DFT results

Compound & Space group & Theory & Mean electron mass [electron masses] \\
\hline
KYO2 & P63/mmc & r2SCAN & 0.77 \\